compound & space group & case & method & remark & result \\
\hline
the reaction SiHCl3* → SiCl3* + H* on Si-terminated Mo3Si(110) precovered with 8.9 Si per nm² & - & 1.35 nm² cell & harmonic transition-state theory on RPBE//rev-vdW-DF2 & may be too fast, as any rise to the separated fragments isn't counted & log₁₀ of the surface reaction probability per collision from the gas phase at 300 °C -14.0 \\
amorphous InGaO_x (In/Ga = 1/2) & - & O atom (bonded to 1 In and 3 Ga; to 3 Ga without the defect; 3.11 Å from the defect) at interstitial H (charge -1; as a hydroxyl; nearest metals Ga at 2.5 Å, Ga at 2.5 Å, Ga at 2.5 Å, Ga at 2.6 Å and In at 2.8 Å) & LAK on r²SCAN geometries & such values missed their lab check; a learned potential made the glass; metals trap two of the electrons, and in HSE06 such forms are almost never as stable as charge +1; includes a lasting rearrangement of the glass & oxygen-17 quadrupolar coupling C_Q -2.35 MHz \\
amorphous Al2O3 with 7.2 OH per nm² & - & gain peak (mostly the bend of OH bonded to two Al; the higher in wavenumber of 2 such) in the infrared difference spectrum (after less before, reacting groups only, field normal to the surface, 20 cm-1 line width) of the step O-H* + HfCl4 → O-HfCl3* + HCl, 1.1 nm² cell & r²SCAN+rVV10 & such values missed their lab check in r2SCAN+rVV10; one small patch, and a learned potential made the glass; other bonds also changed, which the equation doesn't show; the product may have lower forms & harmonic vibrational frequency 1308 cm-1 \\
the aqueous equilibrium [Ge(HPO4)(OH)4]²⁻ + H3PO4 ⇌ [Ge(HPO4)(H2PO4)(OH)3(H2O)]²⁻ & - & ligand, in any protonation state: phosphate & PBE0-D3(BJ)/SMD//B3LYP-D4 with 12 explicit outer waters & not checked against measurements, and ωB97M-V/SMD's mean absolute error on binding constants is 2.5 log units & logarithmic equilibrium constant log K at 25 °C 4.1 \\
bare Ru(0001) & - & C atom (bonded to 3 H and O; one of 3 alike) of intact adsorbed Si(nPr)(OMe)3, coverage 0.63 per nm² & r²SCAN+rVV10 & - & interatomic distance between bonded C and H atoms 1.09 Å; interatomic distance between bonded C and O atoms 1.45 Å; height h above the top non-H atom of the adsorbate-free slab 3.0 Å \\
bixbyite In$_2$O$_3$ & - & C atom occupying an O lattice site (CO), charge +3, spin 1/2, about C1 symmetry, nucleus: In with 3 O at 2.01 to 2.32 Å and 1 C at 2.12 Å, with the most spin & PBEsol on HSE06 geometries & this charge is never the stable one & quadrupolar coupling constant C$_Q$ of ¹¹⁵In 357 MHz; spin density integrated over the atom's Voronoi cell 0.161 electrons \\
Ru(CH3NC(CH3)NCH2)(Me-amd) adsorbed on Al/Ru-terminated RuAl(110) & - & Me-amd: N,N'-dimethylacetamidinate & rev-vdW-DF2 & - & longest carbon-carbon bond length in the adsorbate 1.51 Å \\
ordered Hf$_{0.5}$Zr$_{0.5}$O$_2$ & Pc, #7 & Co atom occupying a Hf lattice site (CoHf), polar orthorhombic phase, Hf and Zr in alternate (001) planes, charge -1, spin 2, about C1 symmetry, nucleus: Co with 6 O at 1.86 to 2.22 Å, part of the defect and with the most spin & DD-PBE0 on HSE06 geometries & - & spin density integrated over the atom's Voronoi cell 3.156 electrons \\